Computed values

Calculations on the Σ67 (972)[-111] symmetric tilt grain boundary in bcc Mo with DFT (r2SCAN) yield a radius of the largest interstitial hole, to the nearest nucleus of 2.11 Å. With transition-state theory on optB88-vdW//r²SCAN+rVV10, we obtain for H2 adsorbed on amorphous SiO2 with 4.1 OH per nm², carrying the product of O-H* + MoOCl4 → O-MoOCl3* + HCl (1.45 nm² cell) (remark: not checked against measurements; one patch of a glass that a learned potential made; the slab has a lower form) a log10 of the rate constant of molecular desorption in s⁻¹ (150 °C) of 12.0, a log10 of the rate constant of molecular desorption in s⁻¹ (250 °C) of 11.9, a log10 of the rate constant of molecular desorption in s⁻¹ (350 °C) of 11.8 and a log10 of the rate constant of molecular desorption in s⁻¹ (450 °C) of 11.7. Calculations on MoCl5 adsorbed on a full inhibitor layer of dichlorodimethylsilane (bound by SiMe2Cl2 + H* → SiC2H6Cl* + HCl; 2.6 per nm²), less one molecule per cell, on amorphous Si₃N₄ with 4.3×10¹⁴ cm⁻² NH₂ and 4.3×10¹⁴ cm⁻² NH (1.16 nm² periodic slab model) with transition-state theory on r²SCAN+rVV10 (remark: not checked against measurements; one patch of a glass that a learned potential made; the slab has a lower form; with estimated vibrations) yield a Arrhenius activation energy of molecular desorption (400 °C) of 1.19 eV, a log10 of the prefactor of molecular desorption in s⁻¹ (400 °C) of 19.1, a log10 of the rate constant of molecular desorption in s⁻¹ (250 °C) of 7.7, a log10 of the rate constant of molecular desorption in s⁻¹ (400 °C) of 10.2 and a log10 of the rate constant of molecular desorption in s⁻¹ (550 °C) of 11.8. With r²SCAN+rVV10, we obtain for CH₄/β-Ga₂O₃(010) (clean surface) (adsorbed as the whole molecule, 0.73 per square nanometre) (remark: the surface is metastable, as it has a lower form) a shortest bond from adsorbate C to surface Ga of 2.59 Å and a largest change in C-H bond length on adsorption of 0.015 Å. With rev-vdW-DF2//r²SCAN+rVV10, we obtain for an inhibitor layer of (dimethylamino)dimethyl(octyl)silane (bound by SiMe2(nOct)(NMe2) → SiC12H28N* + ½ H2) on clean (111) facet of Cu (1.48 nm² periodic slab model) (remark: r2SCAN+rVV10 missed its lab check on layers' densities and losses) a reaction energy per added molecule (from 0 to 0.7 per nm²) of -0.66 eV, a reaction energy per added molecule (from 0.7 to 1.3 per nm²) of -0.45 eV and a reaction energy per added molecule (from 1.3 to 2 per nm²) of 0.48 eV. With ωB97M(2)//PBE0-D3(BJ), we obtain for gaseous [Mo(OMe)5]2 (remark: a ground state's spin is unsure) an energy of the triplet relative to the singlet of 0.1 kJ/mol. With RPBE//r²SCAN+rVV10, we obtain for a neutral Sb atom on Si's site in biaxially strained H-passivated Si(001)-2×1 (ε = −3.0%) (computational cell spanning 2.22 nm^2) (remark: r2SCAN+rVV10 missed its lab check; a state is metallic, and so sensitive to the k-mesh) a segregation energy from the ninth atomic layer to the sixth atomic layer (negative if favourable) of 0.00 eV and a segregation energy from the ninth atomic layer to the top atomic layer, with that site's H gone to the gas as ½ H2 (negative if favourable) of -1.38 eV. Calculations on Ag migration by the interstitial mechanism in monoclinic ZrO2 [P21/c] (path: the lowest for long-range travel, charge +1) with DFT (PBEsol) (remark: a rival form or path lies close; not checked against measurements) yield a migration volume (positive if pressure raises the barrier) of 5.4 Å³, a slope of the migration barrier with tensile biaxial strain in the (001) plane of -103 meV/% and a slope of the migration barrier with tensile strain under uniaxial stress along [100] of -24 meV/%. With r²SCAN+rVV10, we obtain for an AbA BcB CaC AbA BcB CaC homostructure of 6 WSe₂ layers (stacking notation starts at the bottom, capitals mark anions) (remark: not checked against measurements) a valence band maximum relative to the vacuum above (at Γ) of -5.141 eV, a share of the valence band maximum on layer 1 from the bottom of 0.00 %, a share of the valence band maximum on layer 2 from the bottom of 2 %, a share of the valence band maximum on layer 3 from the bottom of 9 %, a share of the valence band maximum on layer 4 from the bottom of 30 % and a share of the valence band maximum on layer 5 from the bottom of 44 %. With scalar-relativistic PBE0, we obtain for an isolated neutral Ga–Sr atom pair (most stable electronic state found, E = 0 for the dissociated atoms) (remark: not checked against measurements) an interaction energy (0.25 Å apart) of 11898.8 eV, an interaction energy (0.3 Å apart) of 7638.1 eV, an interaction energy (0.35 Å apart) of 5121.4 eV, an interaction energy (0.4 Å apart) of 3579.6 eV, an interaction energy (0.45 Å apart) of 2550.1 eV and an interaction energy (0.5 Å apart) of 1868.0 eV. With DFT (PBEsol), we obtain for wurtzite GaN co-doped with Ca (4.17% of cation sites) and Ti (4.17% of cation sites) (stress-free, one Ga₄₄Ca₂Ti₂N₄₈ SQS, homogeneous ferroelectric reversal along the path through the layered-hexagonal nonpolar reference) (remark: the same calculation in r2SCAN+rVV10 missed its lab check; real films switch at far lower fields) an intrinsic coercive field from the path's steepest slope (forward) of 35.7 MV/cm and an intrinsic coercive field from the path's steepest slope (backward) of 35.3 MV/cm. Calculations on the complex formed by a zinc-on-gallium antisite defect and a hydrogen interstitial defect in InGaZnO₄ [P2/m] (Ga and Zn ordered in rows, charge +1, spin 1/2, about C1 symmetry, nucleus: O with 2 Ga at 1.90 to 2.14 Å and 2 Zn at 1.98 to 2.02 Å, 2.62 Å from the atom with the most spin) with hybrid DFT (HSE06) yield a net p spin on the atom (in its PAW sphere) of 0.068 electrons. With hybrid DFT (HSE06), we obtain for Al,F-codoped polar orthorhombic Hf₀.₅Zr₀.₅O₂ (Pca2₁) with Al on 3.12% of cation sites and F on 1.56% of anion sites (unstressed, disorder represented by a single Zr₁₆Hf₁₅AlO₆₃F quasirandom cell) (remark: not checked against measurements) a Hill bulk modulus of 204 GPa and a Hill shear modulus of 108 GPa. Calculations on the reaction Ta(NMe2)5 → Ta(NMe2)4* + NMe2* (Ta(NMe2)5 = pentakis(dimethylamido)tantalum) at a full inhibitor layer of bis(dimethylamino)dimethylsilane (bound by SiMe2(NMe2)2 → SiC4H12N* + C2H6N*; 1.3 per nm²) on bare W(110) (1.48 nm² cell, gas at 10 Pa) with transition-state theory on rev-vdW-DF2//r²SCAN+rVV10 (remark: not checked against measurements; a product has no bond to the surface, and might desorb; the inhibitors move aside, over an unknown barrier; with estimated vibrations) yield a log10 of the reverse rate constant in s⁻¹ (250 °C) of -6.6. With rev-vdW-DF2, we obtain for the band of the bend of GeH bonded to three Si (2 modes per cell) at the reacting site before the step I* + H* → HI(g) (at facing atoms of two dimer rows (Si-I and Ge-H)) on Si(001)-2×1 with adsorbed H on all spectator sites (slab model with a cell area of 2.4 nm²) (remark: not checked against measurements) an infrared intensity (per cell, field normal to the surface) of 0.3 km/mol. Calculations on gaseous RhH(CH3)Cl(CO)2 with ωB97X-D3(BJ) yield a dipole moment of 4.16 D. With r²SCAN+rVV10, we obtain for MeOH adsorbed on 4H-SiC(0001), with one OH on each top Si atom (coverage 1.02 per nm², intact) (remark: an idealized termination) a deformation energy of the surface of 0.26 eV, a deformation energy of the adsorbate of 0.01 eV, an interaction energy of the deformed adsorbate and surface of -0.79 eV, a nonlocal dispersion term of the adsorption energy of -0.15 eV, a zero-point energy change on adsorption of 0.07 eV and a highest harmonic wavenumber of the adsorbate of 3587 cm-1. Calculations on the gas-phase reaction Bi(OMe)3 + H2O → Bi(OH)(OMe)2 + MeOH with PBE0-D3(BJ) (remark: not checked against measurements; the barrier from the reactants' complex may be much higher) yield an activation enthalpy at 298 K (one step, from separated reactants) of 10.9 kJ/mol and an activation entropy at 298 K and 1 bar (one step, from separated reactants) of -145 J/(mol K). With DFT-LDA, we obtain for SrTiO₃ with the perovskite structure ((110) film, -0.5% epitaxial strain, C2/m phase, pseudocubic a ≤ b, monodomain, at constant strain and T = 0 K) (remark: the same calculation in r2SCAN+rVV10 missed its lab check; functionals disagree on whether it's polar; omits the quantum motion that keeps real SrTiO3 non-polar) a lowest principal static permittivity of 381, a middle principal static permittivity of 403 and a highest principal static permittivity of 530. Calculations on the reaction Zr* + 4 F* + 2 SiCl4(g) → ZrF2Cl2(g) + 2 SiFCl3(g) at the added Zr atom (originally bonded to 6 F) on β-ZrF₄(100) plus one ZrF₄ formula unit (in-plane supercell area: 1.54 nm2) with r²SCAN+rVV10 (remark: this method missed its lab check on which materials etch) yield an overall reaction energy per atom removed of 1.34 eV. With ωB97X-D3(BJ), we obtain for the insertion GaF₃(g) + SiF₂(g) → Ga(SiF₃)F₂(g) a Ga-F distance (broken bond, in the product) of 3.28 Å, a Ga-F Mayer bond order (broken bond, in the product) of 0.00, a Ga-Si distance (new bond in the product) of 2.37 Å, a Ga-Si Mayer bond order (new bond in the product) of 0.91, a Si-F distance (new bond in the product) of 1.58 Å and a Si-F Mayer bond order (new bond in the product) of 1.18. Calculations on the gas-phase reaction GeH3(OH) → GeH2 + H2O with ωB97M-V//PBE0-D3(BJ) (remark: not checked against measurements) yield an activation enthalpy at 298 K (one step) of 241.7 kJ/mol, a Gibbs energy of activation at 298 K and 1 bar (one step) of 241 kJ/mol, a Gibbs energy of activation at 500 K and 1 bar (one step) of 240 kJ/mol and a Gibbs energy of activation at 700 K and 1 bar (one step) of 240 kJ/mol. With DFT (r2SCAN), we obtain for a Si vacancy near the interface of HfO2/SiO2 on Si0.75Ge0.25(001) strained to Si (7.3 Å into the Si0.75Ge0.25 from interface 1, the upper (001) face of Si0.75Ge0.25 against SiO2, at a site bonded to 2 Ge + 2 Si) (remark: one site in one model; a metastable level in HSE06; not converged with the cell's size; the same calculation in HSE06 missed its lab check) a transition level above valence band of Si0.75Ge0.25 (0/-1) of 0.18 eV and a transition level above valence band of Si0.75Ge0.25 (-1/-2) of 0.52 eV. With PBEsol at r²SCAN's lattice, we obtain for interstitial O in α-Al2O3 [R-3c] (charge 0, C2 symmetry) a bond length O-O (at the defect) of 1.469 Å.